[PBE0-D3(BJ) on r2SCAN+rVV10 geometries] amorphous-phase HfO2, reaction Hf-O + H2S → Hf-SH + H-O of one molecule with one Hf-O bond, for cleavage of one 2.08 Å bond chosen for its low transition- and final-state energies, with attack on Hf bound to 6 O and the leaving O bridging 3 Hf at 106° and 147° to the cleaved bond (remark: the same calculation in r2SCAN+rVV10 missed its lab check on reaction energies; a learned potential made the glass; other bonds change too; the search is unsure in glasses with a metal; the attacked bond doesn't fully break): reaction energy (from the free gas and the empty glass, negative if favourable) = -0.13 eV
[HSE06-D3(BJ)//r2SCAN+rVV10] otherwise H-covered Si(001)-2×1 with unrebonded SB steps, reaction SbH3(g) → SbH2* + H* (dissociative adsorption) at two neighbouring atoms of a step's edge (bare Si and bare Si), 4.73 nm² cell (remark: not checked against measurements): reaction energy (from the separated reactants to the product) = -2.94 eV
[HSE06-D3(BJ)//r2SCAN+rVV10] hydroxylated α-cristobalite SiO2(101) with 4.9 single silanols per nm², reaction O-Sb(NMe2)2* + H → O-Sb(NMe2)* + HNMe2 (ligand's removal by a hydrogen atom; following O-H* + Sb(NMe2)3 → O-Sb(NMe2)2* + HNMe2; the grafted Sb is bonded to one O of the surface), 1.63 nm² simulation cell (remark: not checked against measurements): reaction energy (from the separated reactants to the separated products) = -1.43 eV
[rev-vdW-DF2//r2SCAN+rVV10] a-Al2O3 with 7.2 F atoms/nm², etch step HCl(g) → Cl (on 1 Al) + H (on 1 O), with the surface's O-Al and O-Al parted (HCl splitting its H-Cl bond, starting over Al and O), lateral cell size: 1.11 nm² (remark: not checked against measurements; a surface atom is also pulled from its site; one patch of a glass that a learned potential made; the surface is metastable, as it has a lower form): reaction energy (from the separated reactants to the product) = -1.11 eV
[RPBE//r2SCAN+rVV10] amorphous Si3N4 with 4.3 NH2 and 4.3 NH per nm², etch step (*N)3Si(NH2) + HF(g) + HF(g) → (*N)3SiF + HF(g) + NH3(g) (HF replacing NH2, with a second HF as the proton's relay), site with one Si atom initially bonded to four N atoms (1.73, 1.73, 1.79, 1.79 Å), 1.16 nm² surface cell (remark: not checked against measurements; its edge-sharing tetrahedra may be unusually reactive; one patch of a glass that a learned potential made; one site of one small amorphous model; the surface is metastable, as it has a lower form): reaction energy (from the separated reactants to the separated products) = -1.16 eV, reaction energy (from the separated reactants to the adsorbed products, before desorption) = -1.46 eV, desorption energy of both gaseous products = 0.31 eV
[rev-vdW-DF2] the reaction Al(iPr-amd)(CH3)* → Al(iPr-amd)* + CH3* on Al/Cu-terminated η2-CuAl(001) (axes b < c < a), iPr-amd: N,N'-diisopropylacetamidinate (remark: this method puts whole depositions too far uphill): reaction energy (each species adsorbed separately) = 0.64 eV
[optB88-vdW//rev-vdW-DF2] Al(C2H5)2I* → Al(C2H5)2* + I* on Al/Cu-terminated θ-CuAl2(101) (remark: this method puts whole depositions too far uphill; a bond is so stretched that an adsorbate may be little more than its pieces): reaction energy (each species adsorbed separately) = 0.10 eV
[optB88-vdW//rev-vdW-DF2] reaction MeCpH* → (MeCp)* + H* on Si-terminated ZrSi2(021) (axes c < a < b), MeCpH: 1-methylcyclopentadiene (remark: not checked against measurements): reaction energy (each species adsorbed separately) = -0.18 eV
[RPBE//r2SCAN+rVV10] hydrogen-terminated germanium (111) with one Ge-H bond per top-layer atom, etch step (*Ge)3GeF + HF(g) + NH3(g) → (*Ge)2GeF2 + *GeH + NH3(g) (HF breaking the Ge-Ge back bond, with NH3 as the proton's relay), lateral cell size: 1.25 nm² (remark: not checked against measurements): reaction energy (from the separated reactants to the separated products) = 0.73 eV
[optB88-vdW//rev-vdW-DF2] CHC(O)CCHO* → CHCC(CH)O* + O* on Ir(100) (remark: not checked against measurements): reaction energy (each species adsorbed separately) = 0.19 eV
[RPBE//rev-vdW-DF2] the reaction Al(CH2CHCH2)(CH3)2* → Al(CH3)2* + CH2CHCH2* on Al-terminated Ni2Al3(10-11) (remark: this method puts whole depositions too far uphill): reaction energy (each species adsorbed separately) = -0.48 eV
[r2SCAN+rVV10] hydrogenated a-SiC containing 42 atom % H (Si40C44H60 supercell), reaction Si-H + H2S → Si-SH + H2 of one molecule with one Si-H bond, for a single site chosen for its low-energy transition state, bond length 1.49 Å, the Si under attack bound to 1 H and 3 C and the departing H to 1 Si (remark: this method missed its lab check on reaction energies; the glass is a bond-switching model): reaction energy (from the free gas and the empty glass, with the by-product removed to the gas, negative if favourable) = -0.39 eV